Computed values

RPBE//rev-vdW-DF2 gives the reaction Al(Me-amd)Cl* → AlCl* + Me-amd* on Al/Sc-terminated Al3Sc(111) (Me-amd: N,N'-dimethylacetamidinate) (remark: the top lies below the separated reactants or products) an activation barrier from the adsorbed reactant of 0.61 eV.

DFT (r2SCAN) gives W substituting for In, with extra H, close to the interface of amorphous Al2O3 with bixbyite-type In2O3(001) (located in bixbyite-type In2O3 at a distance of 6.6 Å from interface 1) (remark: one site in one model; the passivant doesn't stay bonded at the defect; an unsure charge correction; not checked against measurements) a passivation reaction energy (negative if exothermic) exchanging atoms with H2 molecules (Fermi level at mid-gap of bixbyite In2O3) of -0.87 eV.

LDA on r2SCAN+rVV10 geometries predicts that a shorted MIM capacitor with a wurtzite Al0.67Sc0.33N(0001) dielectric and Al(111) electrodes (8 cation planes thick, ordered alloy with zigzag chains of the rarer cation, fcc Al strained to fit the film, abrupt single-domain model, with 1 N removed and 1 O added for each outermost cation at its top interface, polarized toward the top interface) (remark: the same calculation in HSE06 missed its lab check; an electrode reconstructed; carriers spilled into the film in r2SCAN+rVV10, so barriers and fields reflect a pinned band edge, not the interface) has an electron barrier (interface that the polarization points away from) of 0.48 eV, an electron barrier (interface that the polarization points toward) of -0.47 eV, a hole barrier (interface that the polarization points away from) of 1.99 eV and a hole barrier (interface that the polarization points toward) of 2.94 eV.

DFT (r2SCAN) predicts that a Zn atom (bonded to 4 O; 3.11 Å from the defect) at an O vacancy holding one H (charge -1; as H on metal; the missing O was bonded to 3 In and 1 Ga; nearest metals Ga at 2.3 Å, In at 2.3 Å, In at 2.4 Å, In at 2.5 Å and Zn at 3.1 Å) in amorphous In-Ga-Zn oxide (In:Ga:Zn = 1:2:1) (remark: such values missed their lab check; a learned potential made the glass; it may ionize in a larger cell; metals trap two of the electrons, and in HSE06 such forms are almost never as stable as charge +1; includes a lasting rearrangement of the glass) has a quadrupole coupling C_Q of ⁶⁷Zn of 20.0 MHz and a field-gradient asymmetry η of 0.55.